Calculated properties

rhombohedral Bi2MgTe4 (space group R-3m)
functional: r²SCAN+rVV10 shifted to the HSE06 gap
refractive index at 589 nm (across c): 6.37
refractive index at 589 nm (along c): 6.38

monoclinic Y3ScP4 (space group P2/c)
functional: r2SCAN
volume: 21.9 Å³ per atom

tetragonal La5Pt2Sb (space group I4/mcm)
functional: r2SCAN
magnetisation: 0.026 T
spin polarisation at Fermi level: 6 %

orthorhombic ordered Mg0.5Cd0.5Se (space group Pmn21)
functional: HSE06
computed least direct gap: 1.92 eV
computed band gap with spin-orbit coupling: 1.88 eV